6H-ZnS: calculated and measured properties

Lattice constant a. Calculations give 3.847 Å with PBE, 3.833 Å with HSE06, 3.743 Å with LDA, 3.809 Å with r2SCAN and 3.787 Å with PBEsol. Measurements give 3.82 Å (6H) and 3.824 Å (6H).

Density. Calculations give 4.332 g/cm³ with LDA, 4.205 g/cm³ with PBEsol, 4.011 g/cm³ with PBE, 4.061 g/cm³ with HSE06 and 4.134 g/cm³ with r2SCAN. Measurements give 4.099 g/cm³ (6H).

Band gap. Calculations give 2.11 eV with PBEsol, 3.86 eV with PBEsol0, 3.69 eV with GW (G0W0@r²SCAN), 2.02 eV with PBE+D2, 2.47 eV with PBEsol+D3, 2.08 eV with LDA, 2.73 eV with r2SCAN, 3.34 eV with HSE06, 2.36 eV with PBE+D3(BJ)+U, 2.04 eV with PBE, 2.21 eV with PBE+D4, 2.59 eV with revPBE+D3, 2.96 eV with mBEEF and 2.59 eV with r²SCAN+D3(BJ)-ATM. Measurements give 3.84 eV (6H).